Simulation summary

formula	symmetry	theory	remark	result
Cd$_2$Re$_2$O$_9$ (cadmium rhenium oxide)	P1	r²SCAN	-	energy of formation -1.56 eV per atom
Bi1 Cl4 Sb1	P2$_1$	r2SCAN+rVV10	-	volume 29.2 Å³ per atom
Mg2AlTaO6	R3	r2SCAN+rVV10	-	energy of formation -3.17 eV per atom
SrHgS$_2$ (strontium mercury sulfide)	C2/m	r²SCAN	-	volume 28.7 Å³ per atom
B1 C1 Mo2	Cmcm	r2SCAN+rVV10	-	volume 10.3 Å³ per atom
ThBeC (thorium beryllium carbide)	Cmcm	r2SCAN+rVV10	-	density 8.42 g/cm³; energy above competing phases 33 meV/atom; cohesive energy 6.30 eV/atom; states at Fermi level 0.41 per eV per atom
ZrRhSb (zirconium rhodium antimonide)	F$\bar{4}$3m	r2SCAN, of the electrons alone, at long wavelengths	-	refractive index 3.887; birefringence 0.000
LuOs2Si2	I4/mmm	GGA-PBEsol	-	volume 16.1 Å³ per atom
CaGe	Cmcm	r²SCAN	-	width of the hyperbolic range of photon energy 0.01 eV; chroma C* 7; lightness L* 71; redness a* -7; yellowness b* -2; least plasma energy over polarisations 2.07 eV
KNaAu intermetallic	Pnma	r²SCAN	-	volume 30.8 Å³ per atom
rucklidgeite (PbBi2Te4)	R-3m	r2SCAN with spin-orbit coupling	-	inversion energy by r2SCAN (negative if inverted) -0.45 eV
LiRaF$_3$ (lithium radium fluoride)	Pm$\bar{3}$m	HSE	without LO-TO splitting	top optical phonon 333 cm⁻¹